crystal & system & functional & remark & quadrupole coupling C_Q of ⁶⁷Zn [MHz] & field-gradient asymmetry η \\
\hline
InGaZnO$_{4}$ with an amorphous structure & Zn atom (bonded to 4 O; to 3 O without the defect; 2.71 Å from the defect) at interstitial H (charge -1; as a hydroxyl; nearest metals Zn at 2.6 Å, Zn at 2.7 Å, In at 2.7 Å, Ga at 3.1 Å and Ga at 3.3 Å) & DFT-r2SCAN & such values missed their lab check; a learned potential made the glass; metals trap two of the electrons, and in HSE06 such forms are almost never as stable as charge +1; includes a lasting rearrangement of the glass & 35.3 & 0.27 \\